{"compound": "bare TiN(100)", "system": "surface Ti atom (bonded to H and 5 N; 0.1 Å above the adsorbate-free surface's top heavy atom) beside reacted HBr (split into Br (on Ti) and H (on Ti)), coverage 0.86 per nm²", "method": "r2SCAN on r2SCAN+rVV10 geometries", "remark": "other products may be lower", "ground-state QTAIM charge of Ti [e]": 1.89, "Bader charge of Ti with the core hole (hole charge included) [e]": 1.50}
{"compound": "anatase TiO₂", "space_group": "I4₁/amd", "system": "substitutional Bi impurity at the Ti site (Bi_{Ti}), in the q = +1 charge state", "method": "r2SCAN", "q_Bader(Ti) for one atom 4.9 Å from the defect center [e]": 2.33}
{"compound": "TiN(001)/a-HfO₂/TiN(001) stack", "system": "Ti atom (bonded to 1 O at 1.89 Å and 6 N at 2.07 to 2.33 Å; bonded to the added O; 2.1 Å into the electrode from the electrode's outer plane) at interstitial O (3.2 Å into the electrode from the electrode's outer plane) in a stack", "method": "r2SCAN", "remark": "one small model of the interface; the stack has a lower, rebuilt form", "ground-state QTAIM charge of Ti [e]": 1.89}
{"compound": "clean (001) face of HfO₂ in the monoclinic phase", "system": "Ti atom (in Cl3Ti; bonded to 3 Cl, and to 2 O of the surface) of reacted TiCl4 (split into Cl3Ti (on Hf and O) and Cl (on Hf)), surface coverage 0.95 nm⁻²", "method": "r2SCAN on r2SCAN+rVV10 geometries", "remark": "the surface is metastable, as it has a lower form; other products may be lower", "ground-state QTAIM charge of Ti [e]": 2.09}